{"formula": "a-SiO2 (4.1 OH/nm²)", "case": "C atom (in C12H33HfN4; bonded to 3 H and C; C-C 1.52 Å) of reacted Hf(NEtMe)4 (turned into C12H33HfN4 (with H from the slab, on O)), coverage 0.69 per nm²", "xc": "r²SCAN on r²SCAN+rVV10 geometries", "remark": "one small patch, and a learned potential made the glass; the surface is metastable, as it has a lower form; other products may be lower", "initial-state Bader charge of C (no core hole) [e]": -0.04, "final-state Bader charge of C, including the core-hole charge [e]": -1.10, "extra electrons in the adsorbate's Bader volumes with the core hole relative to the ground state (overestimate of charge transfer)": 0.03}